DFT results

Formula & Symmetry & Method & Result \\
\hline
CrTa4NbSi6 & P2/m & PET-OMat-S (machine-learned potential) & arithmetic mean of the Voigt and Reuss shear moduli 36.08 GPa; Young's modulus (Voigt–Reuss–Hill average) 99.10 GPa; Poisson's ratio (Hill) 0.373; polycrystalline longitudinal sound velocity 4.542 km/s; isotropic aggregate V_S 2.042 km/s; Debye temperature Θ_D from the average sound velocity 268.9 K \\
SrAuSe2 & C2/m & MACE-MPA-0 (machine-learned potential) & arithmetic mean of the Voigt and Reuss shear moduli 10.14 GPa; Young's modulus (Voigt–Reuss–Hill average) 27.89 GPa; Poisson's ratio (Hill) 0.375; polycrystalline longitudinal sound velocity 2.798 km/s; isotropic aggregate V_S 1.251 km/s; Debye temperature Θ_D from the average sound velocity 137.8 K \\
Fe5Co2Ni & P4/mmm & MEAM (force field) & arithmetic mean of the Voigt and Reuss shear moduli 69.36 GPa; Young's modulus (Voigt–Reuss–Hill average) 186.3 GPa; maximum phonon frequency at Γ (simulation cell) 300.8 1/cm; configurational energy (I4/mmm ordering taken as zero) 7.494 meV/atom; Poisson's ratio (Hill) 0.343 \\
AgInGeS4 & I-4 & MACE-MPA-0+D3(BJ) (machine-learned potential) & arithmetic mean of the Voigt and Reuss shear moduli 11.91 GPa; Young's modulus (Voigt–Reuss–Hill average) 32.04 GPa; elastic tensor component C11 44.75 GPa; elastic tensor component C12 23.64 GPa; elastic tensor component C13 33.24 GPa; elastic tensor component C33 44.53 GPa \\
SnSeS & P-4m2 & r2SCAN+D3(BJ) & arithmetic mean of the Voigt and Reuss shear moduli 13.74 GPa; Young's modulus (Voigt–Reuss–Hill average) 35.42 GPa; elastic tensor component C11 97.43 GPa; elastic tensor component C12 4.56 GPa; elastic tensor component C13 16.44 GPa \\
SrPtTeO6 & P312 & SevenNet-l3i5 (machine-learned potential) & arithmetic mean of the Voigt and Reuss shear moduli 38.28 GPa; Young's modulus (Voigt–Reuss–Hill average) 101.2 GPa; elastic tensor component C11 180.5 GPa; elastic tensor component C12 102.6 GPa; elastic tensor component C13 56.55 GPa; elastic tensor component C33 108.1 GPa \\
In4GaP4Bi & R3m & SevenNet-0 (machine-learned potential) & arithmetic mean of the Voigt and Reuss shear moduli 21.52 GPa; Young's modulus (Voigt–Reuss–Hill average) 56.40 GPa; elastic tensor component C11 85.87 GPa; elastic tensor component C12 35.17 GPa; elastic tensor component C13 31.07 GPa; elastic tensor component C33 79.97 GPa \\
La2Pd3CuSi4 & P-4m2 & PET-OMAD-S (machine-learned potential) & arithmetic mean of the Voigt and Reuss shear moduli 43.22 GPa; Young's modulus (Voigt–Reuss–Hill average) 115.5 GPa; elastic tensor component C11 173.6 GPa; elastic tensor component C12 77.20 GPa; elastic tensor component C13 97.26 GPa; elastic tensor component C33 170.5 GPa \\